DFT results

Co<sub>3</sub>PdFe<sub>3</sub> (R3, rhombohedral) / revPBE / enthalpy of formation 0.0 eV/atom
PtCo<sub>3</sub>Ge<sub>4</sub> (Pm, monoclinic) / GGA-PBE / enthalpy of formation -0.2 eV/atom